DFT results

Crystal  System  Functional  Remark  Result
reaction H2* → 2 H* on Ru(0001) precovered with 1.9 dmbd per nm²  1.59 nm² cell, dmbd: 2,3-dimethylbutadiene  RPBE//rev-vdW-DF2  not checked against measurements; an adsorbed state may be short-lived  reaction energy at infinite separation of the adsorbed species -0.70 eV
non-crystalline HfO$_2$ with 6.7 surface OH groups per square nanometer  reaction [C4H9S]* + Ru(EtCp)2 → EtCp* + [C4H9S]Ru(EtCp) (Ru(EtCp)2 = bis(ethylcyclopentadienyl)ruthenium) at a full inhibitor layer of butanethiol (bound by BuSH + OH* → C4H9S* + H2O; 3.3 per nm²), less one molecule per cell,, surface cell area 1.19 nm²  optB88-vdW//r2SCAN+rVV10  not checked against measurements; a lower path may exist; from a constrained structure, not a true saddle; one patch of a glass that a learned potential made; the constraint may raise the top; the true top may be higher  transition-state energy relative to the separated reactants 2.58 eV; transition-state energy relative to the adsorbed state 3.92 eV
In_1 on Mo(110)  -  transition-state theory on RPBE with r2SCAN+rVV10's prefactor  the same calculation in r2SCAN+rVV10 missed its lab check on barriers  surface-diffusion hop rate per path, lowest-barrier direction, 25 °C 7.7e+08 s⁻¹; surface-diffusion hop rate per path, lowest-barrier direction, 100 °C 3.7e+09 s⁻¹; surface-diffusion hop rate per path, lowest-barrier direction, 250 °C 2.2e+10 s⁻¹; surface-diffusion hop rate per path, lowest-barrier direction, 400 °C 5.8e+10 s⁻¹
pristine (100) surface of TiN  HfCl4 adsorbed on a full inhibitor layer of bis(dimethylamino)dimethylsilane (bound by SiMe2(NMe2)2 → SiC4H12N* + C2H6N*; 1.1 per nm²), surface cell area 1.78 nm²  transition-state theory on optB88-vdW//r2SCAN+rVV10  not checked against measurements; its electronic state is in doubt; with estimated vibrations  E$_a$(molecular desorption, 250 °C) in the Arrhenius rate law 2.67 eV; lg(k$_{des}$/s⁻¹), molecular desorption, T = 150 °C -13.8; lg(k$_{des}$/s⁻¹), molecular desorption, T = 250 °C -7.7; lg(k$_{des}$/s⁻¹), molecular desorption, T = 350 °C -3.6
Si(001)-(2×1) surface terminated with hydrogen except at the reaction site  band of the antisymmetric As-H stretch of AsH2 bonded to Ge (one mode per cell) at the reacting site after the step AsH3(g) → AsH2* + H* (at the two atoms of one dimer (bare Ge and bare Ge)), 2.4 nm² surface cell  r2SCAN+rVV10  not checked against measurements; this method's intensities are noisy on Si and Ge, and weak ones by twofold or more; the product may have lower forms  surface-normal component of the infrared intensity per cell 4.5 km/mol
substitutional N at the O site in amorphous InGaZnO$_4$ quenched at 3 K/ps  O site, original bond lengths 1.85 Å (Ga) and 2.03, 2.07, 2.09 Å (Zn), Fermi energy at the CBM, relative to ½N$_2$ and ½O$_2$  HSE06 (relaxed in HSE06)  a learned potential made the glass; not checked against measurements, and a related check on crystals missed; one site in one model; includes a lasting rearrangement of the glass  formation energy in charge state 0 4.68 eV
step in which adsorbed H$_2$O and adsorbed I react to give adsorbed HI and adsorbed OH on Rh(111)  -  rev-vdW-DF2  this method missed its lab check; the top lies below the separated reactants or products  ΔE‡ from the separately adsorbed reactants 1.96 eV
P impurity in the Σ5 (001) twist GB of fcc Ir  A = 0.74 nm² per solute  PBEsol  only its sign in r2SCAN was checked against measurements  Rice-Wang embrittlement energy per solute atom, signed negative for embrittlers and positive for cohesion enhancers, solute at its lowest-energy site on either fracture surface -2.67 eV
the gas-phase reaction AlMe2(OtBu) → AlMe(OtBu) + Me  -  CCSD(T)//PBE0-D3(BJ)  not checked against measurements  BDE at 298 K 344.7 kJ/mol
amorphous gallium-zinc oxide (1:2 Ga:Zn)  O atom (neighbours Ga at 1.84 Å (which has 4 O), Zn at 1.87 Å (4 O), Zn at 1.99 Å (4 O); 2.63 Å from the defect) at an O vacancy (charge +2; the missing O was bonded to 1 Ga and 2 Zn; nearest metals Zn at 2.1 Å, Ga at 2.5 Å, Zn at 2.5 Å, Ga at 2.6 Å and Ga at 3.7 Å)  HSE06 on r2SCAN geometries  such values missed their lab check; a learned potential made the glass  ¹⁷O quadrupole coupling constant (C_Q) 5.47 MHz; η$_Q$ 0.44
gas-phase dissociative ionization e⁻ + Nb(NtBu)(NEt2) → Nb(NEt2)⁺ (rearranged) + NtBu + 2 e⁻  -  r2SCAN-D4//ωB97X-D3(BJ)  not checked against measurements; a ground state's spin is unsure  0 K thermochemical limit for the reaction 10.70 eV
methylated amorphous SiO2 (a model of SiOCH), with 2.8 Si-CH3 and 1.4 OH per nm²  reaction O-H* + Ru(dmbd)(CO)3 → O-Ru(CO)3(dmbd·H)* (Ru(dmbd)(CO)3 = tricarbonyl(2,3-dimethylbutadiene)ruthenium), 1.45 nm² cell, gas at 10 Pa  transition-state theory on r2SCAN+rVV10  this method missed its lab check on sticking probabilities; a lower path may exist; one patch of a glass that a learned potential made; the slab may have a lower form  activation energy for reaction out of the adsorbed state from the Arrhenius equation at 250 °C 1.14 eV; log10 of the pre-exponential factor for the reaction from the adsorbed state in s⁻¹ at 250 °C 12.1; common logarithm of the forward reaction rate coefficient (per second, from the adsorbed state) at 250 °C 1.1; log10 of the backward rate constant (s⁻¹) at 250 °C 1.6; log10 of the site-normalised forward rate (s⁻¹) at 250 °C, reverse step neglected -7.8
gas-phase reaction AlCl2(OMe) → AlCl(OMe) + Cl  -  a collision-limit estimate on PBE0-D3(BJ)  not checked against measurements  upper limit of log10 k∞ (k∞ in s⁻¹) at 200 °C -35.6; upper limit of log10 k∞ (k∞ in s⁻¹) at 300 °C -26.4; upper limit of log10 k∞ (k∞ in s⁻¹) at 400 °C -20.0
hydroxylated wurtzite ZnO(0001), OH_br density = 5.6 nm⁻² (br = bridging)  reaction O-ZnEt* + H2O → O-Zn(OH)* + C2H6 (co-reactant's ligand exchange; following O-H* + ZnEt2 → O-ZnEt* + C2H6; the grafted Zn is bonded to one O and one OH of the surface), 1.08 nm² supercell  r2SCAN+rVV10  the polar slab has an unscreened field  transition-state interatomic distance of the H–C bond made in the reaction 1.37 Å; transition-state interatomic distance of the Zn–O bond made in the reaction 2.86 Å; d(O–H) at the TS (bond cleaved) 1.31 Å; d(Zn–C) at the TS (bond cleaved) 2.12 Å; lower bound on the imaginary frequency of the transition state 1114 cm^-1
a-Si$_3$N$_4$ with 4.3 NH$_2$/nm² and 4.3 NH/nm²  reaction N-H* + HfCl4 → N-HfCl3* + HCl, surface cell area 1.16 nm²  r2SCAN+rVV10  not checked against measurements; its edge-sharing tetrahedra may be unusually reactive; one patch of a glass that a learned potential made; the slab has a lower form  adsorbed-product state energy with respect to the isolated reactants -1.29 eV; ΔE, separated reactants → separated products -0.81 eV; E$_{des}$ of the gaseous product 0.48 eV
the gas-phase ion-pair formation e⁻ + SiMe2Et → SiMeEt⁺ + CH3⁻ + e⁻  -  r2SCAN-D4//ωB97X-D3(BJ)  not checked against measurements  0 K thermochemical limit for the reaction 10.28 eV
clean W(110)  reaction [C5H14NSi]* + HfCp(OMe)3 → OMe* + [C5H14NSi]Hf(C5H5)(OMe)2* (HfCp(OMe)3 = (cyclopentadienyl)trimethoxohafnium) at a full inhibitor layer of (dimethylamino)trimethylsilane (bound by SiMe3(NMe2) → SiC5H14N* + ½ H2; 2.0 per nm²), surface cell area 1.48 nm²  rev-vdW-DF2//r2SCAN+rVV10  not checked against measurements  transition-state energy relative to the separated reactants 1.92 eV; transition-state energy relative to the adsorbed state 2.51 eV; adsorbed-product state energy with respect to the isolated reactants 0.80 eV
reaction Al(hfac)(CH3)2* → Al(hfac)(CH3)* + CH3* on Cu(111)  hfac: hexafluoroacetylacetonate  optB88-vdW//rev-vdW-DF2  the same calculation in rev-vdW-DF2 missed its lab check  E$_a$ from the adsorbed reactant 0.68 eV; TS energy vs. gas-phase reactant -0.14 eV
SiCl2 adsorbed on Si-terminated C54-TiSi2(111) precovered with 8.8 Si per nm²  1.36 nm² cell  r2SCAN+rVV10//rev-vdW-DF2  the same calculation in rev-vdW-DF2 missed its lab check on clean surfaces  E$_{ad}$ (negative = bound) -2.24 eV; change in E$_{ads}$ with respect to the pristine surface (positive = less strongly bound) -0.03 eV
gas-phase dissociation AlMe(AsH3) → AlMe + AsH3  -  PBE0-D3(BJ)//ωB97X-D3(BJ)  not checked against measurements  bond dissociation energy at 0 K 0.14 eV
vacancy-compensated Mg-doped HfO$_2$ in the antipolar Pbca structure, 3.12% Mg on cation sites, 1.56% V_O on O sites  on a (001) polar-phase template at -2% epitaxial strain, in its own energetically favored orientation, one Hf$_{31}$MgO$_{63}$ quasirandom configuration  r²SCAN  not checked against measurements  minimum pseudocubic lattice parameter 4.927 Å; length of the middle pseudocubic axis 5.134 Å; longest pseudocubic axis 5.234 Å
Sb on In's site beside a vacancy of Se in free-standing monolayer InSe  -  r2SCAN+rVV10 + SOC  such values missed their lab check  transition level ε(+2/+1) measured from the VBM 0.02 eV; transition level ε(+2/+1) measured down from the CBM 2.03 eV; absolute (+2/+1) transition level (vacuum level = 0) -6.22 eV; transition level ε(+1/0) measured from the VBM 0.46 eV; transition level ε(+1/0) measured down from the CBM 1.59 eV; absolute (+1/0) transition level (vacuum level = 0) -5.79 eV
the reaction BN* → B* + N* on Si-terminated MnP-type RhSi(011) (axes b < a < c)  -  RPBE//rev-vdW-DF2  not checked against measurements  reaction energy at infinite separation of the adsorbed species 1.98 eV
amorphous In-Ga-Zn-O (In:Ga:Zn = 3:1:2)  O atom (bonded to 2 In and 1 Ga; 3.11 Å from the defect) at interstitial H (charge -1; as H on metal; nearest metals In at 1.7 Å, Ga at 2.9 Å, In at 3.0 Å, In at 3.4 Å and In at 3.4 Å)  r²SCAN  such values missed their lab check; a learned potential made the glass; usually not the lowest form at this charge  ¹⁷O quadrupole coupling constant (C_Q) 4.64 MHz; η$_Q$ 0.41